Simulation summary

tetragonal Ag<sub>5</sub>Ga<sub>3</sub> in No. 115 | r2SCAN | interband imaginary permittivity ε″ at 3 eV: 8.3 | interband imaginary permittivity ε″ at 5 eV: 3.4
tetragonal WRuZn in No. 129 | r2SCAN | interband imaginary permittivity ε″ at 0.5 eV: 15 | interband imaginary permittivity ε″ at 0.75 eV: 22 | interband imaginary permittivity ε″ at 1 eV: 24 | interband imaginary permittivity ε″ at 1.25 eV: 31 | interband imaginary permittivity ε″ at 1.5 eV: 41 | interband imaginary permittivity ε″ at 2 eV: 27
SrBi in P63/mmc | r2SCAN+rVV10 | interband imaginary permittivity ε″ at 3 eV: 4.8 | interband imaginary permittivity ε″ at 5 eV: 6.8
monoclinic Ba<sub>3</sub>Ag<sub>2</sub>P<sub>4</sub> in No. 12 | r2SCAN+rVV10 | interband imaginary permittivity ε″ at 0.5 eV: 27 | interband imaginary permittivity ε″ at 0.75 eV: 14 | interband imaginary permittivity ε″ at 1 eV: 7.1 | interband imaginary permittivity ε″ at 1.25 eV: 6.9 | interband imaginary permittivity ε″ at 1.5 eV: 7.4 | interband imaginary permittivity ε″ at 2 eV: 7.4
hexagonal Y<sub>3</sub>Au<sub>5</sub> in No. 189 | r2SCAN | interband imaginary permittivity ε″ at 3 eV: 7.7 | interband imaginary permittivity ε″ at 5 eV: 6.4
Sc2GeN in R-3m | r2SCAN | interband imaginary permittivity ε″ at 3 eV: 12 | interband imaginary permittivity ε″ at 5 eV: 7.6
trigonal SrCu<sub>2</sub>AgSb<sub>2</sub> in No. 164 | r2SCAN | interband imaginary permittivity ε″ at 0.5 eV: 51 | interband imaginary permittivity ε″ at 0.75 eV: 17 | interband imaginary permittivity ε″ at 1 eV: 8.4 | interband imaginary permittivity ε″ at 1.25 eV: 5.6 | interband imaginary permittivity ε″ at 1.5 eV: 8.9 | interband imaginary permittivity ε″ at 2 eV: 8.3
tetragonal V<sub>2</sub>IrPd in No. 123 | r2SCAN | interband imaginary permittivity ε″ at 0.5 eV: 54 | interband imaginary permittivity ε″ at 0.75 eV: 58 | interband imaginary permittivity ε″ at 1 eV: 48 | interband imaginary permittivity ε″ at 1.25 eV: 40 | interband imaginary permittivity ε″ at 1.5 eV: 43 | interband imaginary permittivity ε″ at 2 eV: 35
Sr2CuS3 in Immm | r2SCAN | interband imaginary permittivity ε″ at 3 eV: 2.4 | interband imaginary permittivity ε″ at 5 eV: 5.0
tetragonal La<sub>2</sub>PdZn<sub>3</sub>Ge<sub>4</sub> in No. 115 | r2SCAN | interband imaginary permittivity ε″ at 3 eV: 13 | interband imaginary permittivity ε″ at 5 eV: 9.0
hexagonal ZrTiSbP in No. 186 | r2SCAN | interband imaginary permittivity ε″ at 3 eV: 21 | interband imaginary permittivity ε″ at 5 eV: 9.0
orthorhombic Sc<sub>2</sub>PtGa<sub>3</sub> in No. 69 | r2SCAN | interband imaginary permittivity ε″ at 3 eV: 16 | interband imaginary permittivity ε″ at 5 eV: 11
Ca2NiPt2 in Immm | r2SCAN | interband imaginary permittivity ε″ at 0.5 eV: 79 | interband imaginary permittivity ε″ at 0.75 eV: 35 | interband imaginary permittivity ε″ at 1 eV: 23 | interband imaginary permittivity ε″ at 1.25 eV: 16 | interband imaginary permittivity ε″ at 1.5 eV: 14 | interband imaginary permittivity ε″ at 2 eV: 14
tetragonal La<sub>2</sub>Ir<sub>4</sub>GaP<sub>3</sub> in No. 115 | r2SCAN | interband imaginary permittivity ε″ at 3 eV: 15 | interband imaginary permittivity ε″ at 5 eV: 9.1
PaRh3H (protactinium rhodium hydride) in #221 | r2SCAN | interband imaginary permittivity ε″ at 3 eV: 21 | interband imaginary permittivity ε″ at 5 eV: 18
tetragonal SrNiAuSn<sub>2</sub> in No. 129 | r2SCAN | interband imaginary permittivity ε″ at 0.5 eV: 37 | interband imaginary permittivity ε″ at 0.75 eV: 38 | interband imaginary permittivity ε″ at 1 eV: 27 | interband imaginary permittivity ε″ at 1.25 eV: 21 | interband imaginary permittivity ε″ at 1.5 eV: 20 | interband imaginary permittivity ε″ at 2 eV: 14